First-principles data

formula & space group & case & theory & remark & result \\
\hline
yttrium cobalt silicide YCoSi & P4/nmm, #129 & point defect Hf_Y, 1/8 substitution & r2SCAN meta-GGA & - & density of states within about 0.4 eV of the Fermi energy 0.704 states/eV per atom \\
platinum telluride Pt3Te8 & R-3, #148 & (0001) face, film 3.6 angstroms in thickness & HSE06 hybrid DFT & doubtful: it includes the strain energy of another functional's geometry & γ_surf 0.24 J/m2 \\